First-principles data

Calculations on Ni in place of one Si atom 1.4 Å below the Si-terminated NiSi2(111) surface with rev-vdW-DF2 yield a Ni height above the topmost atoms of the clean surface of -1.57 Å, a Δr(Ni) relative to the lattice site of 0.13 Å, a d_Ni–Ni (Ni atom to closest Ni) of 2.45 Å, a shortest Ni–Si distance of 2.47 Å, an AIM atomic charge q_Ni of -0.17 e and a largest host-lattice atomic displacement u_max of 0.21 Å. With rev-vdW-DF2, we obtain for Ni in place of one Al atom in the top plane of the Al/Co-terminated CoAl(110) surface a Ni height above the topmost atoms of the clean surface of -0.16 Å, a Δr(Ni) relative to the lattice site of 0.16 Å, a shortest Ni–Co distance of 2.43 Å, a shortest Ni–Al distance of 2.75 Å, an AIM atomic charge q_Ni of -0.24 e and a largest host-lattice atomic displacement u_max of 0.09 Å. With rev-vdW-DF2, we obtain for the Ni_Si defect in the first atomic layer of Si-terminated t-WSi2(112) (remark: metastable, as the impurity lies lower away from the site) a Ni height above the topmost atoms of the clean surface of -0.25 Å, a Δr(Ni) relative to the lattice site of 0.76 Å, a shortest Ni–Si distance of 2.23 Å, a shortest Ni–W distance of 2.56 Å, an AIM atomic charge q_Ni of -0.40 e and a largest host-lattice atomic displacement u_max of 0.38 Å. Calculations on a single nickel solute atom on a substitutional site 0.7 Å below the (10-10) surface of ruthenium with rev-vdW-DF2 yield a Ni height above the topmost atoms of the clean surface of -0.72 Å, a Δr(Ni) relative to the lattice site of 0.03 Å, a shortest Ni–Ru distance of 2.60 Å, an AIM atomic charge q_Ni of -0.03 e and a largest host-lattice atomic displacement u_max of 0.03 Å. Calculations on a single nickel solute atom on a substitutional site 1.2 Å below the (110) surface of rhodium with rev-vdW-DF2 yield a Ni height above the topmost atoms of the clean surface of -1.28 Å, a Δr(Ni) relative to the lattice site of 0.07 Å, a shortest Ni–Rh distance of 2.60 Å, an AIM atomic charge q_Ni of 0.17 e and a largest host-lattice atomic displacement u_max of 0.06 Å. With rev-vdW-DF2, we obtain for nickel replacing one molybdenum atom 0.1 Å below the tetragonal MoSi2(110) surface terminated by molybdenum and silicon a Ni height above the topmost atoms of the clean surface of -0.39 Å, a Δr(Ni) relative to the lattice site of 0.29 Å, a shortest Ni–Si distance of 2.33 Å, an AIM atomic charge q_Ni of -0.40 e and a largest host-lattice atomic displacement u_max of 0.07 Å. Calculations on Ni in place of one Si atom 4.9 Å below the Ni/Si-terminated NiSi(111) surface (c > a > b cell setting) with rev-vdW-DF2 yield a Ni height above the topmost atoms of the clean surface of -4.82 Å, a Δr(Ni) relative to the lattice site of 0.21 Å, a shortest Ni–Si distance of 2.38 Å, a d_Ni–Ni (Ni atom to closest Ni) of 2.44 Å, an AIM atomic charge q_Ni of -0.10 e and a largest host-lattice atomic displacement u_max of 0.25 Å. With rev-vdW-DF2, we obtain for the Ni_Ti point defect 1.3 Å beneath the Al-terminated (110) surface of γ-TiAl (planes indexed using the cell with four atoms) a Ni height above the topmost atoms of the clean surface of -1.28 Å, a Δr(Ni) relative to the lattice site of 0.04 Å, a shortest Ni–Al distance of 2.61 Å, a shortest Ni–Ti distance of 2.77 Å, an AIM atomic charge q_Ni of -1.22 e and a largest host-lattice atomic displacement u_max of 0.18 Å. Calculations on a single Ni-for-Sc substitution 2.6 Å under the mixed Al–Sc termination of Al3Sc(111) with rev-vdW-DF2 yield a Ni height above the topmost atoms of the clean surface of -2.94 Å, a Δr(Ni) relative to the lattice site of 0.58 Å, a shortest Ni–Al distance of 2.48 Å, an AIM atomic charge q_Ni of -1.50 e and a largest host-lattice atomic displacement u_max of 0.27 Å. With rev-vdW-DF2, we obtain for a single nickel solute atom on a substitutional site 2.2 Å below the (110) surface of tungsten a Ni height above the topmost atoms of the clean surface of -2.31 Å, a Δr(Ni) relative to the lattice site of 0.14 Å, a shortest Ni–W distance of 2.65 Å, an AIM atomic charge q_Ni of -0.30 e and a largest host-lattice atomic displacement u_max of 0.09 Å. With rev-vdW-DF2, we obtain for a single Ni-for-Rh substitution 2.3 Å under the mixed Al–Rh termination of RhAl(110) a Ni height above the topmost atoms of the clean surface of -2.27 Å, a Δr(Ni) relative to the lattice site of 0.01 Å, a shortest Ni–Al distance of 2.52 Å, a shortest Ni–Rh distance of 2.92 Å, an AIM atomic charge q_Ni of -0.92 e and a largest host-lattice atomic displacement u_max of 0.04 Å. With rev-vdW-DF2, we obtain for the Si-terminated NbSi2(10-12) slab with one Ni atom substituted for Si in its uppermost atomic plane (Ni displaced from the lattice site after relaxation) a Ni height above the topmost atoms of the clean surface of -1.12 Å, a Δr(Ni) relative to the lattice site of 1.16 Å, a shortest Ni–Si distance of 2.16 Å, a shortest Ni–Nb distance of 2.51 Å, an AIM atomic charge q_Ni of -1.05 e and a largest host-lattice atomic displacement u_max of 0.37 Å. With rev-vdW-DF2, we obtain for Ni in place of one Si atom 0.6 Å below the Ni-terminated δ-Ni2Si(100) surface (axes b < a < c) a Ni height above the topmost atoms of the clean surface of -1.19 Å, a Δr(Ni) relative to the lattice site of 0.59 Å, a d_Ni–Ni (Ni atom to closest Ni) of 2.32 Å, an AIM atomic charge q_Ni of -0.06 e and a largest host-lattice atomic displacement u_max of 0.16 Å. With rev-vdW-DF2, we obtain for Ni in place of one Al atom in the top plane of the Al-terminated θ-CuAl2(001) surface a Ni height above the topmost atoms of the clean surface of -0.51 Å, a Δr(Ni) relative to the lattice site of 0.76 Å, a shortest Ni–Al distance of 2.38 Å, a shortest Ni–Cu distance of 2.50 Å, an AIM atomic charge q_Ni of -1.64 e and a largest host-lattice atomic displacement u_max of 0.60 Å. Calculations on one Ni atom replacing one Si atom 3.2 Å under the Si-terminated (110) face of Mo3Si with rev-vdW-DF2 yield a Ni height above the topmost atoms of the clean surface of -3.23 Å, a Δr(Ni) relative to the lattice site of 0.01 Å, a shortest Ni–Mo distance of 2.63 Å, an AIM atomic charge q_Ni of -0.49 e and a largest host-lattice atomic displacement u_max of 0.06 Å. With rev-vdW-DF2, we obtain for Ni substituting for one Al atom in the top layer of Al/Ir-terminated IrAl(110) a Ni height above the topmost atoms of the clean surface of -0.11 Å, a Δr(Ni) relative to the lattice site of 0.11 Å, a shortest Ni–Ir distance of 2.61 Å, a shortest Ni–Al distance of 2.96 Å, an AIM atomic charge q_Ni of 0.15 e and a largest host-lattice atomic displacement u_max of 0.06 Å.